4H-silicon carbide in P63mc, Be_Si, at a hexagonal (h) Si lattice site, total spin moment 1 μB in the -1 charge state and 0 μB in the -2 charge state | r²SCAN (remark: such values missed their lab check) | effective harmonic phonon energy of the q = -1 potential energy curve in the -1/-2 configuration coordinate diagram 50 meV | reorganization energy in charge state -2, from the optimized geometry of charge state -1 0.63 eV | Huang–Rhys S of the final charge state -2 after a vertical transition at the geometry of charge state -1 8.0 | effective harmonic phonon energy of the q = -2 potential energy curve in the -1/-2 configuration coordinate diagram 74 meV | PL FWHM (0 K, electron capture, initial charge -1) 0.52 eV
gallium(III) nitride (GaN), V_N-In_Ga, spin-polarized, total moment 1 μB at charge state +2 and 0 μB at charge state +1 | r²SCAN (remark: one charge would lose its carrier to a band; such values missed their lab check) | effective harmonic phonon energy of the q = +2 potential energy curve in the +2/+1 configuration coordinate diagram 18 meV | reorganization energy in charge state +1, from the optimized geometry of charge state +2 0.69 eV | Huang–Rhys S of the final charge state +1 after a vertical transition at the geometry of charge state +2 25 | effective harmonic phonon energy of the q = +1 potential energy curve in the +2/+1 configuration coordinate diagram 23 meV | PL FWHM (0 K, electron capture, initial charge +2) 0.38 eV
monoclinic HfO2 in P21/c, B on Hf's site, net spin 1 μB at charge 0 and 0 μB at charge -1 | HSE06 (remark: it has rearranged away from the named sites; such values missed their lab check) | effective harmonic phonon energy of the q = 0 potential energy curve in the 0/-1 configuration coordinate diagram 28 meV | reorganization energy in charge state -1, from the optimized geometry of charge state 0 1.51 eV | Huang–Rhys S of the final charge state -1 after a vertical transition at the geometry of charge state 0 41 | effective harmonic phonon energy of the q = -1 potential energy curve in the 0/-1 configuration coordinate diagram 32 meV | PL FWHM (0 K, electron capture, initial charge 0) 0.61 eV
beta-silicon nitride, O_i-H_i, total magnetization (μB): 1 for q = 0, 0 for q = -1, metastable minimum for q = 0 | r²SCAN (remark: one charge is never the lowest (negative U); such values missed their lab check) | effective harmonic phonon energy of the q = 0 potential energy curve in the 0/-1 configuration coordinate diagram 39 meV | reorganization energy in charge state -1, from the optimized geometry of charge state 0 1.27 eV | Huang–Rhys S of the final charge state -1 after a vertical transition at the geometry of charge state 0 27 | effective harmonic phonon energy of the q = -1 potential energy curve in the 0/-1 configuration coordinate diagram 41 meV | PL FWHM (0 K, electron capture, initial charge 0) 0.58 eV
InGaZnO4 in P2/m, S on O's site, with its cations ordered, on the O site with 2 Ga + 2 Zn neighbours at a mean 1.99 Å, net spin 1 μB at charge +3 and 0 μB at charge +2, in a metastable form at charge +3 | r²SCAN (remark: one charge is never the lowest (negative U); an unsure charge correction; one charge would lose its carrier to a band; such values missed their lab check) | effective harmonic phonon energy of the q = +3 potential energy curve in the +3/+2 configuration coordinate diagram 15 meV | reorganization energy in charge state +2, from the optimized geometry of charge state +3 0.76 eV | Huang–Rhys S of the final charge state +2 after a vertical transition at the geometry of charge state +3 31 | effective harmonic phonon energy of the q = +2 potential energy curve in the +3/+2 configuration coordinate diagram 18 meV | PL FWHM (0 K, electron capture, initial charge +3) 0.39 eV
monoclinic gallium(III) oxide, V_Ga, Ga site in a shell of 4 O, mean radius 1.84 Å, charge states +2 and +1 with net moments of 3 μB and 2 μB respectively | HSE06 (remark: the same atoms are lower as another defect; the spin is unsure; such values missed their lab check) | effective harmonic phonon energy of the q = +2 potential energy curve in the +2/+1 configuration coordinate diagram 31 meV | reorganization energy in charge state +1, from the optimized geometry of charge state +2 1.50 eV | Huang–Rhys S of the final charge state +1 after a vertical transition at the geometry of charge state +2 39 | effective harmonic phonon energy of the q = +1 potential energy curve in the +2/+1 configuration coordinate diagram 34 meV | PL FWHM (0 K, electron capture, initial charge +2) 0.63 eV
alpha-quartz SiO2 in P3221, interstitial F next to interstitial H, net spin 1 μB at charge +1 and 0 μB at charge 0, in a metastable form at charge +1 | HSE06 (remark: one charge would lose its carrier to a band; such values missed their lab check) | effective harmonic phonon energy of the q = +1 potential energy curve in the +1/0 configuration coordinate diagram 23 meV | reorganization energy in charge state 0, from the optimized geometry of charge state +1 1.24 eV | Huang–Rhys S of the final charge state 0 after a vertical transition at the geometry of charge state +1 30 | effective harmonic phonon energy of the q = 0 potential energy curve in the +1/0 configuration coordinate diagram 33 meV | PL FWHM (0 K, electron capture, initial charge +1) 0.68 eV
zinc-blende Si0.5Ge0.5, W_i, alloy with ordered site occupancy, spin-only moment 1 μ_B at charge state +1, 0 μ_B at charge state 0 | r²SCAN (remark: such values missed their lab check) | effective harmonic phonon energy of the q = +1 potential energy curve in the +1/0 configuration coordinate diagram 17 meV | reorganization energy in charge state 0, from the optimized geometry of charge state +1 0.08 eV | Huang–Rhys S of the final charge state 0 after a vertical transition at the geometry of charge state +1 4.1 | effective harmonic phonon energy of the q = 0 potential energy curve in the +1/0 configuration coordinate diagram 19 meV | PL FWHM (0 K, electron capture, initial charge +1) 0.09 eV
A-lanthana, Zn_La, spin-polarized, total moment 3 μB at charge state +2 and 2 μB at charge state +1 | HSE06 (remark: the same atoms are lower as another defect; the spin is unsure; such values missed their lab check) | effective harmonic phonon energy of the q = +2 potential energy curve in the +2/+1 configuration coordinate diagram 21 meV | reorganization energy in charge state +1, from the optimized geometry of charge state +2 1.12 eV | Huang–Rhys S of the final charge state +1 after a vertical transition at the geometry of charge state +2 39 | effective harmonic phonon energy of the q = +1 potential energy curve in the +2/+1 configuration coordinate diagram 24 meV | PL FWHM (0 K, electron capture, initial charge +2) 0.46 eV
m-zirconium dioxide, S_O, O site with 3 Zr ligands, mean bond length 2.09 Å, net spin moment 0 μB when the charge is +6 and 1 μB when it is +5, metastable geometry at charge +6 | r²SCAN (remark: it has rearranged away from the named sites; one charge is never the lowest (negative U); an unsure charge correction; one vibration describes it poorly; such values missed their lab check) | effective harmonic phonon energy of the q = +6 potential energy curve in the +6/+5 configuration coordinate diagram 37 meV | Huang–Rhys S of the final charge state +5 after a vertical transition at the geometry of charge state +6 52 | effective harmonic phonon energy of the q = +5 potential energy curve in the +6/+5 configuration coordinate diagram 40 meV
silicon (Si), Li_i-Zn_Si, spin-polarized, total moment 1 μB at charge state 0 and 0 μB at charge state -1 | HSE06 (remark: such values missed their lab check) | effective harmonic phonon energy of the q = 0 potential energy curve in the 0/-1 configuration coordinate diagram 23 meV | reorganization energy in charge state -1, from the optimized geometry of charge state 0 0.14 eV | Huang–Rhys S of the final charge state -1 after a vertical transition at the geometry of charge state 0 5.2 | effective harmonic phonon energy of the q = -1 potential energy curve in the 0/-1 configuration coordinate diagram 28 meV | PL FWHM (0 K, electron capture, initial charge 0) 0.15 eV
zinc(II) oxide (ZnO), Pd_Zn, spin-polarized, total moment 2 μB at charge state +2 and 3 μB at charge state +1 | HSE06 (remark: a lower electronic state was found; one vibration describes it poorly; such values missed their lab check) | effective harmonic phonon energy of the q = +2 potential energy curve in the +2/+1 configuration coordinate diagram 42 meV | Huang–Rhys S of the final charge state +1 after a vertical transition at the geometry of charge state +2 41 | effective harmonic phonon energy of the q = +1 potential energy curve in the +2/+1 configuration coordinate diagram 38 meV | PL FWHM (0 K, electron capture, initial charge +2) 0.43 eV
alpha-Al2O3 in R-3c, Br on O's site, net spin 1 μB at charge +2 and 0 μB at charge +1, in a metastable form at charge +2 | HSE06 (remark: one charge is never the lowest (negative U); such values missed their lab check) | effective harmonic phonon energy of the q = +2 potential energy curve in the +2/+1 configuration coordinate diagram 28 meV | reorganization energy in charge state +1, from the optimized geometry of charge state +2 1.59 eV | Huang–Rhys S of the final charge state +1 after a vertical transition at the geometry of charge state +2 38 | effective harmonic phonon energy of the q = +1 potential energy curve in the +2/+1 configuration coordinate diagram 35 meV | PL FWHM (0 K, electron capture, initial charge +2) 0.70 eV
bixbyite indium(III) oxide, Al_In, In site with 6 O ligands, mean bond length 2.19 Å, net spin moment 1 μB when the charge is +1 and 0 μB when it is 0, metastable geometry at charge 0 | r²SCAN (remark: such values missed their lab check) | effective harmonic phonon energy of the q = +1 potential energy curve in the +1/0 configuration coordinate diagram 28 meV | reorganization energy in charge state 0, from the optimized geometry of charge state +1 1.09 eV | Huang–Rhys S of the final charge state 0 after a vertical transition at the geometry of charge state +1 24 | effective harmonic phonon energy of the q = 0 potential energy curve in the +1/0 configuration coordinate diagram 42 meV
magnesia (MgO), S_O, spin-polarized, total moment 0 μB at charge state +4 and 1 μB at charge state +3 | HSE06 (remark: one charge is never the lowest (negative U); an unsure charge correction; one vibration describes it poorly; such values missed their lab check) | effective harmonic phonon energy of the q = +4 potential energy curve in the +4/+3 configuration coordinate diagram 42 meV | Huang–Rhys S of the final charge state +3 after a vertical transition at the geometry of charge state +4 120 | effective harmonic phonon energy of the q = +3 potential energy curve in the +4/+3 configuration coordinate diagram 24 meV
HfZrO4 in Pc, Cu on Hf's site, net spin 3 μB at charge +2 and 4 μB at charge +1, in a metastable form at charge +2 | DD-r2SCAN (remark: the same atoms are lower as another defect; may be a broken-symmetry spin state; one charge is never the lowest (negative U); the spin is unsure; such values missed their lab check) | effective harmonic phonon energy of the q = +2 potential energy curve in the +2/+1 configuration coordinate diagram 26 meV | reorganization energy in charge state +1, from the optimized geometry of charge state +2 1.32 eV | Huang–Rhys S of the final charge state +1 after a vertical transition at the geometry of charge state +2 39 | effective harmonic phonon energy of the q = +1 potential energy curve in the +2/+1 configuration coordinate diagram 29 meV | PL FWHM (0 K, electron capture, initial charge +2) 0.54 eV